Task: estimate the r2SCAN+rVV10 result for K7O2I3 (space group Cmmm).
Answer: me* 0.38 mₑ

Q: What does DFT (r2SCAN) give for La4Si2O7S3 (space group I41/amd)?
A: The me* is 4.30 mₑ.